orthorhombic IrO5W (space group Amm2) by GGA-PBEsol → density of states within about 0.4 eV of the Fermi level 0.265 states/eV per atom
rhombohedral P3Te4Y8Zn (space group R-3m), neutral Y vacancy (V_Y) (next to 3 P and 3 Te), 32-atom cell by r2SCAN+SOC → density of states within about 0.4 eV of the Fermi level 0.411 states/eV per atom
monoclinic Cd4S7TeZn4 (space group Pm), neutral Cd vacancy (V_Cd) (site 4 of 4), 32-atom cell by HSE (remark: doubtful) → net spin moment of the cell 0.500 μB, largest spin moment on one atom 0.153 μB
hexagonal As2BaCa (space group P-6m2), (11-20)-oriented surface, 14.2 Å film by r2SCAN+D4 → surface energy 0.9 J/m²
orthorhombic AsBa10P5 (space group Amm2) by r²SCAN → formation energy -1.2 eV per atom
trigonal KRhSe2 (space group P-3m1), (10-10)-oriented surface, 6.6 Å film by GW (G₀W₀@PBEsol) → calculated band gap 1.1 eV
tetragonal Ag4Pt5 (space group I4/mmm) by HSE (remark: doubtful: it includes the strain energy of another functional's geometry) → formation energy 0.0 eV per atom
Ga3Al4As7 (space group Imm2), neutral Al vacancy (site 2 of 2), 28-atom cell by r²SCAN → mean outward shift of the defect site's first shell of neighbours -0.113 Å, largest shift of a host atom 0.225 Å
tetragonal Ga2PSb (space group I-42d), (1 1 0)-oriented surface, 4.1 Å film by GGA-PBEsol → electron affinity 3.8 eV
orthorhombic As3Ga4Sb (space group Pmm2), substitutional Sn on the As site (Sn_As) (site 1 of 2), 1 in 12 by LDA (remark: doubtful: it includes the strain energy of another functional's geometry) → substitution energy 1.1 eV
tetragonal Cr3N4Nb4W (space group P4mm), neutral Cr vacancy (V_Cr) (site 3 of 3), 48-atom cell, from the pure elements by GGA-PBEsol → formation energy 3.0 eV
orthorhombic F6HgPb2 (space group Immm) by GGA-PBEsol → elastic Debye temperature 185.1 K
monoclinic Au7Cd3 (space group C2/m) by GGA-PBEsol → density of states within about 0.4 eV of the Fermi level 0.285 states/eV per atom
trigonal SSe2Te3Zn6 (space group P3m1) by TM (remark: doubtful: it includes the strain energy of another functional's geometry) → formation energy -0.5 eV per atom
monoclinic LuNbO4 (space group C2/m), (0 0 1)-oriented surface, 13.5 Å film by vdW-DF-cx → ionization potential 7.0 eV
monoclinic BeSeTe3Zn3 (space group Cm) by PET-OMAD-S (machine-learned potential) → volume 25 Å³ per atom
tetragonal Co4NiPt5 (space group P4/mmm), (1 1 0)-oriented surface, 7.5 Å film by r²SCAN → surface energy 2.2 J/m²
α-Sn, (3 1 1)-oriented surface, 7.9 Å film, hydrogen-capped by r²SCAN → electron affinity 3.8 eV
monoclinic HfS8Sn2Zr (space group C2/m), substitutional Cl on the S site (Cl_S) (next to 1 Hf, 1 Sn and 1 Zr), 1 in 32 by HSE → calculated widest gap near the Fermi level 1.234 eV, calculated gap between filled and empty levels 0.000 eV
monoclinic Nb2Se4V (space group C2/m), (0 1 0)-oriented surface, 3.4 Å film by HSE (remark: not the ground state; doubtful) → calculated band gap 1.0 eV
tetragonal Au3Ni4 (space group I4/mmm), (1 0 0)-oriented surface, 4.1 Å film by PBEsol+SOC → density of states within about 0.2 eV of the Fermi level 1.226 states/eV per atom, largest spin moment on one atom 0.775 μB, largest orbital moment on one atom, in size 0.084 μB
trigonal I2Pb (space group P3m1) by HSE → calculated smallest direct gap 2.938 eV [experiment: I2Pb (P-3m1): band gap = 2.6 eV (300 K)]
rhombohedral FeO6Rb2Se2 (space group R-3m), substitutional In on the Fe site (In_Fe), 1 in 4 by GGA-PBEsol → substitution energy -0.2 eV
A15 Nb3Pt, substitutional Hf on the Pt site (Hf_Pt), 1 in 8 by HSE → density of states within about 0.4 eV of the Fermi level 0.741 states/eV per atom